Within r2SCAN+U, RaSr$_3$Co$_4$O$_{12}$ (radium strontium cobalt oxide) (space group P1) is found to have a volume of 13 Å³/atom.

CeAc$_2$UO$_8$ (cerium actinium uranium oxide) (space group P2/m) was studied in r²SCAN, where its volume equals 15 Å³/atom.

Within r²SCAN, LaTa2Ru3 (space group P4/mmm) is found to have a volume of 18 Å³/atom.

Within r²SCAN, CrFe$_2$Ir$_9$ intermetallic (space group P4/mmm) is found to have a volume of 14 Å³/atom.

Within r2SCAN+rVV10, Cs2BeSnTe4 (space group Fddd) is found to have a volume of 40 Å³/atom.

Ba$_8$As$_3$NI$_4$ (space group R-3m) was studied in r2SCAN+rVV10, where its volume equals 39 Å³/atom.

ordered BaTe$_{0.8}$Se$_{0.2}$ (space group Immm) was studied in r2SCAN+rVV10, where its volume equals 42 Å³/atom.

V$_5$Fe$_4$Co intermetallic (space group P4/mmm) was studied in r²SCAN, where its volume equals 12 Å³/atom.